First-principles data

Li2AlBS4 in No. 82 by MACE-MPA-0+D3(BJ) (machine-learned potential) -> E_f -1.13 eV atom⁻¹
ScZrN2 in No. 166 by LAK -> density of states within about 0.2 eV of the Fermi energy 0.240 states/eV per atom, average band velocity magnitude at EF 8.157 10⁵ m/s
ordered Cd0.75Zn0.25Se0.5Te0.5 in No. 156 by DFT-PBEsol -> bulk modulus B 48 GPa
Al3PAsSb in C222, -3% uniaxial strain along [010] by DFT-r2SCAN -> E_strained − E_unstrained 4.902 meV atom⁻¹, σ (uniaxial, tension positive) -2.092 GPa
Cs2ScAlTe4 in C2, +2% biaxial strain in the (001) plane by DFT (LDA) -> atomic volume 39.6 Å^3/atom
NaGaGeO4 in No. 82 by DFT (LDA) (remark: doubtful: it relaxed to a cell whose proportions differ from the given one's by over 8%) -> frequency of the lowest Γ-point optical mode (negative values denote imaginary frequencies) 131.1 cm⁻¹
Cu3YAl2O6 in No. 12 by DD-r²SCANH -> theoretical energy band gap 3.77 eV
WRuIrRh in No. 47 by DFT-PBEsol -> E_f -0.24 eV atom⁻¹